First-principles data

With HLE17, we obtain for a (0001) thin film of AlCuMg₂ (ca. 13 Å thick, in the ordered crystal's own setting) an electronic DOS in a window of about ±0.2 eV centered on the Fermi energy of 0.335 states/eV per atom.

With GGA-PBEsol, we obtain for the (100) surface of V2PtNi8 in C2/m (12.4 Å film) an electronic DOS in a window of about ±0.2 eV centered on the Fermi energy of 1.184 states/eV per atom.

With HSE, we obtain for the (110) surface of CuAu₅ in P4/mmm, No. 123 (6.1 Å thick film) (remark: doubtful) an electronic DOS in a window of about ±0.2 eV centered on the Fermi energy of 0.277 states/eV per atom.

With r²SCAN, we obtain for the (112̄0) surface of Sn₆CuAu₃Ni₂ in P3̄1m, No. 162 (10.7 Å thick film) (remark: doubtful) an electronic DOS in a window of about ±0.2 eV centered on the Fermi energy of 0.519 states/eV per atom.

Calculations on the (100) surface of CuMoTi in P4/nmm, No. 129 (7.8 Å thick film) with r²SCAN+D3(BJ) yield an electronic DOS in a window of about ±0.2 eV centered on the Fermi energy of 0.905 states/eV per atom.

With r²SCAN, we obtain for the (0001) surface of CuAg₄S₂ in R3̄m, No. 166 (7.1 Å thick film) an electronic DOS in a window of about ±0.2 eV centered on the Fermi energy of 0.470 states/eV per atom.

Calculations on the (100) surface of YPt2Si in Pnma (10.9 Å film) with v2-sregTM yield an electronic DOS in a window of about ±0.2 eV centered on the Fermi energy of 0.593 states/eV per atom.

With HSE, we obtain for the (010) surface of Zn₂Au₂Ti in Cmcm, No. 63 (8.6 Å thick film) an electronic DOS in a window of about ±0.2 eV centered on the Fermi energy of 0.513 states/eV per atom.

With r²SCAN+SOC, we obtain for the (100) surface of Sc2Zn2Sn in P4/mbm (10.2 Å film) an electronic DOS in a window of about ±0.2 eV centered on the Fermi energy of 0.642 states/eV per atom.

With GGA-PBEsol, we obtain for the (100) surface of CuRhZrSi₂ in I4̄m2, No. 119 (5.6 Å thick film) an electronic DOS in a window of about ±0.2 eV centered on the Fermi energy of 0.928 states/eV per atom.

With r²SCAN+D3(BJ)-ATM, we obtain for the (001) surface of Sn₂InPd₈ in Immm, No. 71 (18.2 Å thick film) (remark: doubtful) an electronic DOS in a window of about ±0.2 eV centered on the Fermi energy of 0.323 states/eV per atom.

Calculations on the (100) surface of CuIrB in Fdd2, No. 43 (8.6 Å thick film) with GGA-PBEsol yield an electronic DOS in a window of about ±0.2 eV centered on the Fermi energy of 0.364 states/eV per atom.

With GGA-PBEsol, we obtain for the (11-20) surface of RuPt in P-6m2 (4.1 Å film) an electronic DOS in a window of about ±0.2 eV centered on the Fermi energy of 1.796 states/eV per atom.

Calculations on a (0001) thin film of dihafnium selenide (Hf₂Se) (slab thickness of about 12 Å) with MS1 yield an electronic DOS in a window of about ±0.2 eV centered on the Fermi energy of 1.176 states/eV per atom.

With r²SCAN, we obtain for Al₄Ru₅Ti in P4/mmm, No. 123 an electronic DOS in a window of about ±0.2 eV centered on the Fermi energy of 0.688 states/eV per atom.

With GGA-PBEsol, we obtain for the (110) surface of VIr3In2 in P4/mmm (4.1 Å film) an electronic DOS in a window of about ±0.2 eV centered on the Fermi energy of 0.827 states/eV per atom.